Simulation summary

## CsCmSe2 (space group R-3m)
r2SCAN+rVV10 results
sizes of spin moments (with spin-orbit coupling, Cm): 6.60 μB

## CePt3Al5 (space group Pnma)
r2SCAN meta-GGA results
sizes of spin moments (with spin-orbit coupling, Ce): 0.89 μB